the tetragonal magnesium silicide(100) surface [P4/nmm, #129] (8.3-Å-thick slab) was studied in BLYP (remark: doubtful: it includes the strain energy of another functional's geometry), where its surface formation energy equals 0.5 J/m². Within PET-OMat-S (machine-learned potential), the tetragonal Au$_{4}$HfPd$_{4}$(001) surface [I4/mmm, #139] (5.8-Å-thick slab) is found to have a surface formation energy of 1.4 J/m². the tetragonal F$_{6}$NaPdTl$_{2}$(100) surface [I4/mmm, #139] (11.9-Å-thick slab) was studied in PET-MAD-S 1.6 (machine-learned potential), where its surface formation energy equals 0.4 J/m². the orthorhombic Cd$_{2}$F$_{5}$K(100) surface [Immm, #71] (8.7-Å-thick slab) was studied in r²SCAN, where its surface formation energy equals 0.6 J/m². The (010) surface of Ge2Sb2SeTe4 [Cm] (8.9 Å film) was studied in LDA (remark: doubtful: it includes the strain energy of another functional's geometry), where its surface formation energy equals 0.4 J/m². Within LDA, the hexagonal AlTi$_{2}$(10$\bar{1}$0) surface [P$\bar{6}$2m, #189] (8.7-Å-thick slab) (remark: doubtful: it includes the strain energy of another functional's geometry) is found to have a surface formation energy of 2.0 J/m². Within r²SCAN, the (100) surface of α-WB [I41/amd] (7.8 Å film) is found to have a surface formation energy of 3.8 J/m². The (010) surface of MnB4 [Pnnm] (16.0 Å film) was studied in r²SCAN (remark: doubtful), where its surface formation energy equals 4.0 J/m². the orthorhombic MoTaW$_{2}$(010) surface [Immm, #71] (8.9-Å-thick slab) was studied in r²SCAN, where its surface formation energy equals 3.3 J/m². the orthorhombic In$_{2}$IrLa(010) surface [Cmcm, #63] (10.2-Å-thick slab) was studied in PET-OMat-S (machine-learned potential), where its surface formation energy equals 0.7 J/m². the monoclinic AgBaInP$_{2}$(110) surface [C2/m, #12] (8.1-Å-thick slab) was studied in MS-B86bl (remark: doubtful: it includes the strain energy of another functional's geometry), where its surface formation energy equals 0.4 J/m². Within r²SCAN, the monoclinic ordered Ga$_{2}$Se$_{1.5}$Te$_{1.5}$(010) surface [Cm, #8] (4.0-Å-thick slab) is found to have a surface formation energy of 0.3 J/m². Within AM05, the hexagonal CuInLa(10$\bar{1}$0) surface [P$\bar{6}$2m, #189] (19.3-Å-thick slab) (remark: doubtful: it includes the strain energy of another functional's geometry) is found to have a surface formation energy of 1.3 J/m². the monoclinic Ag$_{3}$F$_{7}$Mn(010) surface [Cm, #8] (10.6-Å-thick slab) was studied in PET-OMat-S (machine-learned potential), where its surface formation energy equals 0.3 J/m². Within HISS, the tetragonal AgScY$_{2}$(110) surface [P4/mmm, #123] (4.9-Å-thick slab) (remark: doubtful: it includes the strain energy of another functional's geometry) is found to have a surface formation energy of 0.9 J/m². Within r²SCAN, the (001) surface of MnGaGe [I4/mmm] (11.5 Å film) is found to have a surface formation energy of 1.0 J/m². Within PET-OMat-S (machine-learned potential), the (101) surface of Zr4NiGa [P4/mcc] (4.1 Å film) is found to have a surface formation energy of 1.6 J/m². Within PET-MAD-S 1.6 (machine-learned potential), the tetragonal AgPtZr$_{4}$(110) surface [P4/mmm, #123] (9.4-Å-thick slab) is found to have a surface formation energy of 1.7 J/m². the tetragonal Au$_{4}$InSrZn(100) surface [I$\bar{4}$m2, #119] (7.1-Å-thick slab) was studied in LDA (remark: doubtful: it includes the strain energy of another functional's geometry), where its surface formation energy equals 1.1 J/m². Within PET-MAD-S 1.6 (machine-learned potential), the (110) surface of SrPbSe2 [P4/mmm] (15.4 Å film) is found to have a surface formation energy of 0.3 J/m². Within HSE06, the (010) surface of Au6Ag5Ge [C2/m] (13.0 Å film) (remark: doubtful: it includes the strain energy of another functional's geometry) is found to have a surface formation energy of 0.9 J/m². Within HSE06, the monoclinic BiO$_{6}$Pb$_{2}$Ru(001) surface [P2$_{1}$/c, #14] (12.5-Å-thick slab) (remark: not the ground state) is found to have a surface formation energy of 0.4 J/m². the trigonal AlCNSi(11$\bar{2}$0) surface [P3m1, #156] (10.8-Å-thick slab) was studied in PET-OMat-S (machine-learned potential), where its surface formation energy equals 2.4 J/m². The (010) surface of Hf2MoPtSi2 [Pmc21] (15.4 Å film) was studied in r²SCAN, where its surface formation energy equals 2.4 J/m². the orthorhombic NiRu$_{6}$Ta$_{5}$(001) surface [Immm, #71] (12.8-Å-thick slab) was studied in SevenNet-l3i5 (machine-learned potential), where its surface formation energy equals 1.9 J/m². Within mBEEF, the orthorhombic titanium aluminide(010) surface [Pmma, #51] (9.7-Å-thick slab) (remark: doubtful: it includes the strain energy of another functional's geometry) is found to have a surface formation energy of 1.6 J/m². the trigonal CoCu$_{2}$Ni(11$\bar{2}$0) surface [P3m1, #156] (7.4-Å-thick slab) was studied in N12 (remark: doubtful: it includes the strain energy of another functional's geometry), where its surface formation energy equals 2.1 J/m². Within PET-OMAD-S (machine-learned potential), the D024 Pd$_{3}$Zr(0001) surface (20.7-Å-thick slab) is found to have a surface formation energy of 1.7 J/m². the trigonal RbSTl(11$\bar{2}$0) surface [P3m1, #156] (10.7-Å-thick slab) was studied in BLYP (remark: doubtful: it includes the strain energy of another functional's geometry), where its surface formation energy equals 0.1 J/m². Within rev-vdW-DF2, the (110) surface of ScIrGa2 [Cmcm] (11.5 Å film) (remark: doubtful: it includes the strain energy of another functional's geometry) is found to have a surface formation energy of 1.9 J/m². Within LDA, the (100) surface of Au4Ag3Sn2 [C2/m] (13.1 Å film) (remark: doubtful: it includes the strain energy of another functional's geometry) is found to have a surface formation energy of 1.2 J/m². Within GGA-PBEsol, the layered hexagonal MgMoN$_{2}$(11$\bar{2}$0) surface (4.3-Å-thick slab) is found to have a surface formation energy of 3.2 J/m².